Simulation summary

* Mn5O8 (C2/m), neutral Mn vacancy defect (site 1 of 3), 26-atom host supercell: r2SCAN (remark: doubtful: this method may have relaxed the cell to another structure than the given one) total spin magnetic moment of the cell 5 Bohr magnetons, largest local magnetic moment (spin contribution) 3.770 Bohr magnetons
* Sb3GaSe4Te2, neutral Sb antisite on the Te site (site 2 of 2) in a sheet, 20-atom host supercell: r2SCAN (remark: doubtful: the moment doesn't fit the electron count, so bands are partly filled on this k-mesh) total spin magnetic moment of the cell 0.556 Bohr magnetons, largest local magnetic moment (spin contribution) 0.126 Bohr magnetons